* Ba3Mo2O6N2 (space group R-3m): r2SCAN formation enthalpy -2.36 eV per atom
* LiPa5S8 (space group C2): r2SCAN formation enthalpy -1.79 eV per atom
* Sr3IrGa3 (space group C2/m): r2SCAN (remark: metallic, and in good metals electrons carry most of the heat) K/G 2.97, speed of sound (longitudinal) 3.12 km/s, shear wave velocity 1.50 km/s, vm 1.69 km/s, Debye characteristic temperature 168 K, minimum lattice thermal conductivity 0.38 W/(m K)
* BaPt2CuZn4 (space group R-3m): r2SCAN imaginary part of the dielectric constant due to interband transitions at 3 eV 5.8, imaginary part of the dielectric constant due to interband transitions at 5 eV 4.7
* Sr3CeTi4O12 (space group Pm): r2SCAN+U formation enthalpy -3.49 eV per atom
* Ba3SrRu2O9 (space group C2/c): r2SCAN elastic stiffness constant C11 143 GPa, elastic stiffness constant C12 68.7 GPa, elastic stiffness constant C13 75.3 GPa, elastic stiffness constant C22 158 GPa, elastic stiffness constant C23 71.8 GPa, elastic stiffness constant C33 127 GPa
* Co3Se4O10Cl2 (space group C2/m): r2SCAN+U elastic stiffness constant C11 54.0 GPa, elastic stiffness constant C12 24.3 GPa, elastic stiffness constant C13 30.4 GPa, elastic stiffness constant C22 107 GPa, elastic stiffness constant C23 32.0 GPa, elastic stiffness constant C33 78.1 GPa
* Cu2MgV2O8 (space group C2/m): r2SCAN+U principal EFG component Vzz at the Cu site -16.4 ×10²¹ V/m², quadrupole asymmetry parameter for copper 0.07, Cu quadrupolar coupling magnitude 87.3 MHz, frequency of the uppermost Cu NQR line 43.7 MHz, principal EFG component Vzz at the Mg site 0.83 ×10²¹ V/m², quadrupole asymmetry parameter for magnesium 0.69